Calculated properties

formula & space group & case & functional & remark & result \\
\hline
β-Si$_3$N$_4$(0001) covered with NH$_2$ (6.0 nm⁻²) and NH (6.0 nm⁻²) & - & band of the scissor of NH2 bonded to Si (6 modes per cell) at the reacting site before the step N-MoF5* + N2H4 → N-MoF4(NHNH2)* + HF (earlier: MoF6 binds at N-H and loses F as HF; one surface proton had also moved), 1.5 nm² supercell & DFT-PBEsol & such values missed their lab check in r2SCAN+rVV10 & intensity-weighted ⟨ν̃_harm⟩ 1462 1/cm \\
molybdenite (MoS$_2$) & P6$_3$/mmc & La replacing Mo (La$_\text{Mo}$) & DD-RSH-CAM & this method missed its lab check & highest thermodynamically stable charge state 0.00 e \\
gaseous BCl3(SMe2) & - & name: trichloro(dimethyl sulfide)boron & binary-encounter-Bethe (BEB) theory on Hartree-Fock orbitals with an ωB97M-V threshold & not checked against measurements & k$_{iz}$ (Maxwellian, T$_e$ = 2 eV) 3.9e-16 m³/s; k$_{iz}$ (Maxwellian, T$_e$ = 3 eV) 3.6e-15 m³/s; k$_{iz}$ (Maxwellian, T$_e$ = 5 eV) 2.5e-14 m³/s; k$_{iz}$ (Maxwellian, T$_e$ = 10 eV) 1.4e-13 m³/s \\
Zr(NMe2)4 adsorbed on bare NiAl(110) & - & adsorbed without dissociation, 1.08/nm² & rev-vdW-DF2 & the same calculation in r2SCAN+rVV10 missed its lab check & adsorption energy E$_{ads}$ (negative = exothermic) -2.26 eV \\
Si & - & Se–Cl complex (Se$_\text{Si}$–Cl$_\text{i}$), charge state +1, Cs symmetry & DFT (r2SCAN) & - & length of the Cl–Si bond at the defect center in a supercell of 64 lattice sites with single-k-point sampling 2.058 angstrom; total spin magnetic moment 0 μ_B \\
C$_2$H$_2$* → CHC* + H* on the Al-terminated Al$_3$Ti(110) surface & - & - & r2SCAN+rVV10//rev-vdW-DF2 & the same calculation in rev-vdW-DF2 missed its lab check & E$_a$ from the adsorbed reactant 1.06 eV; transition-state energy relative to the gas-phase reactant -1.35 eV \\
the gas-phase dissociation HfPh(OMe)3 → HfPh(OMe)2 + OCH3 & - & - & ωB97M-V//ωB97X-D3(BJ) & not checked against measurements & bond dissociation energy at 0 K 5.35 eV \\
hydroxyl-covered (0001) face of alpha-Al$_2$O$_3$ bearing 15.3 bridged OH groups per square nanometre & - & C atom (in a molecule with no bond to the surface; bonded to H and 2 C) of intact adsorbed acetylacetone (enol), adsorbed at an areal density of 0.73/nm² & r2SCAN ΔSCF on r2SCAN+rVV10 geometries & - & C 1s BE (vs. E$_{vac}$ of the adsorbate-free surface, one-point calibration to experiment) 289.34 eV \\